We ran GW (G0W0 from PBE) on zinc-blende boron monophosphide in F4̄3m (+3% uniaxial strain along [111]) and found that its calculated E_g is 1.87 eV. Experiment gives unstrained BP (adamantine, F-43m) a band gap of 2.0 eV (300 K).